Simulation summary

EV93 predicts that NaAgAlBS4 (space group C2) has a median of the energy distribution of optical transitions of 6.732 eV.

HSE06 gives ZrO2 (zirconium dioxide) (space group Pnma) a median of the energy distribution of optical transitions of 10.48 eV.

r2SCAN gives BaSrGeS4 (space group P21/m) a median of the energy distribution of optical transitions of 6.833 eV.

HSE06 gives Ca2Pb4TeSe3S2 (space group Pmm2) a median of the energy distribution of optical transitions of 4.032 eV and an energy relative to the composition-weighted average of Ca2Pb4Te3Se3 and Ca2Pb4Se3S3 in their Pmmm forms of 0.215 meV atom⁻¹.

PBEsol predicts that orthorhombic bismuth metasilicate (space group Cmc21) has a median of the energy distribution of optical transitions of 6.819 eV.

r2SCAN predicts that BaLuAgS3 (space group Cmcm) has a median of the energy distribution of optical transitions of 6.035 eV.

WC gives OsGe (space group P213) a median of the energy distribution of optical transitions of 2.333 eV.

HSE06 predicts that Hg2Mg2BeSe3Te2 (space group Cm) has a median of the energy distribution of optical transitions of 5.378 eV.

G0W0+BSE predicts that ordered OsSi0.25Ge0.75 (space group R3) has a median of the energy distribution of optical transitions of 3.072 eV.

DD-r²SCANH gives CaTeMoO6 (space group P-421m) a median of the energy distribution of optical transitions of 9.182 eV.

HSE06 gives Sr3PbBa2B2N6 (space group I4mm) a median of the energy distribution of optical transitions of 5.945 eV.

r²SCAN50 gives BaSiN2 (space group I-42d) a median of the energy distribution of optical transitions of 11.56 eV.

HSE12 gives Cu2ZnGeSe4 (copper zinc germanium selenide) (space group Fmm2) a median of the energy distribution of optical transitions of 5.271 eV.

PBEsol gives YLuS3 (space group Cmcm) a median of the energy distribution of optical transitions of 5.019 eV.

r²SCAN50 gives Cd2Hg2MgZn5Se10 (space group Pm) a median of the energy distribution of optical transitions of 8.557 eV.

mTASK predicts that CsH2I (space group Pmmn) has a median of the energy distribution of optical transitions of 12.15 eV.